At the HSE06 level, CaZrCo2 in P4/mmm, no. 123 shows a near-E_F spin polarization of -23.66 % and a max. atomic spin moment m_s of 1.742 Bohr magnetons.
At the LAK level, BaGe2O3 in Imma, no. 74 (remark: doubtful: it includes the strain energy of another functional's geometry) shows an E_form of -2.01 eV per atom.